## excess chlorine atom in a-W4N, average over structural realizations
r2SCAN on a learned potential's geometries results
remark: an unconverged hop may be higher; a learned potential made the glass
mean jump length along the easiest percolating path: 1.1 Å